Calculated properties

formula, system, method, remark, "kinetic barrier, largest minimum-to-TS energy rise [eV]"
hydroxylated α-cristobalite SiO2(101) with 4.9 single silanols per nm², "reaction O-H* + O-Hf(NEtMe)3* → (O)2Hf(NEtMe)2* + HNEtMe (later ligand exchange; following O-H* + Hf(NEtMe)4 → O-Hf(NEtMe)3* + HNEtMe; the grafted Hf is bonded to one O and one OH of the surface), 1.63 nm² slab cell", RPBE//r2SCAN+rVV10, r2SCAN+rVV10 missed its lab check on barriers, 0.08